compound, symmetry, system, functional, calculated band gap E_g [eV]
ZrTe8Se7O32, P1, no spin, r²SCANh, 4.16
AsTeS2, P1, -, vdW-DF-cx, 0.95
orthorhombic K2 Sn1 Sr1 Te4, "P21212, orthorhombic", -, r²SCAN+rVV10, 1.13
trigonal Mg1 Se1 Te1 Zn1, "P3m1, trigonal", start: r²SCAN, GW (G₀W₀@r²SCAN), 3.02